DFT results

Formula & Space group & System & Theory & Remark & Net moment [μB/atom] & measured \\
\hline
CoPt2Cu3 & Pmmm, no. 47 & - & hybrid DFT (HSE06) & - & 0.44 & - \\
VSe & P6_3/mmc, no. 194 & +2.4% biaxial strain in the (10-10) plane & hybrid DFT (HSE06) & not the ground state & 1.50 & - \\
W2MnPtNi2 & P4mm, no. 99 & -0.8% biaxial strain in the (100) plane & DFT (r2SCAN) & - & 0.00 & - \\
Mn2Co5Pt & P4mm, no. 99 & - & vdW-DF2 & - & 1.96 & - \\
CuGeF4 & C2/c, no. 15 & at 3 GPa & hybrid DFT (HSE06) & - & 0.17 & - \\
KLiMnO2 & C2/m, no. 12 & spins alternating (010) planes & DFT (r2SCAN) & - & 0.00 & - \\
ZrRuCoGa & P-42m, no. 111 & - & DFT-PBEsol & - & 0.02 & - \\
SmCo3B2 & P6/mmm, no. 191 & -3.6% uniaxial strain along [0001] & OFR2 & doubtful & 0.94 & unstrained SmCo3B2 (P6/mmm): saturation moment per atom = 0.0297 μB \\
CoPdAu2In & P3m1 & - & vdW-DF-C09 & - & 0.00 & - \\
HfMnSe4 & C2/m, no. 12 & - & rVV10 & - & 0.51 & - \\
Hf2FeIn & P4/mmm & - & hybrid DFT (HSE06) & - & 0.21 & - \\
Heusler VCo2Sn & - & - & HSE12s & doubtful: the cell isn't fully relaxed & 1.59 & saturation moment per atom = 0.3 μB (L2_1) \\
CaLa2IrO6 & R-3, no. 148 & on the lattice of CaLa2CoO6 & HSE12 & - & 0.10 & - \\
Ti4NbCo5 & P4/mmm, no. 123 & - & DFT-PBEsol & doubtful & 0.05 & - \\
TaMnNiRh & I-4m2, no. 119 & +0.75% uniaxial strain along [001] & hybrid DFT (HSE06) & doubtful: it relaxed to a cell whose proportions differ from the given one's by over 8% & 0.00 & - \\
VWSe2Te2 & P-6m2, no. 187 & - & rev-vdW-DF2 & - & 0.15 & - \\
Ru4Ni5 & I4/mmm, no. 139 & on the lattice of Ru4Ir5 & r²SCAN+rVV10 & - & 0.57 & - \\
USbAs & P4/nmm, no. 129 & - & mBEEF & - & 0.53 & - \\
ZnMn2TiO6 & R3, no. 146 & -0.75% biaxial strain in the (0001) plane & rMS-RPBEl & - & 0.20 & - \\
PuOs2Sn2 & I4/mmm, no. 139 & - & optB86b-vdW & - & 1.04 & - \\
LaNiO6Br & P312, no. 149 & spins parallel & DFT-PBEsol & - & 0.22 & - \\
BaCo2Si & Pmmn, no. 59 & - & optPBE-vdW & - & 0.42 & - \\
Zr2TiAg3 & P4/mmm & on the lattice of Zr2TiZn3 & DFT-PBEsol & - & 0.11 & - \\
Pd2NiIn & P4/mmm, no. 123 & on the lattice of Pd2AuIn & hybrid DFT (HSE06) & - & 0.31 & - \\